With DFT (r2SCAN), we obtain for SrSn3F12 (No. 5) a net spin moment of 0.00 μ_B/atom.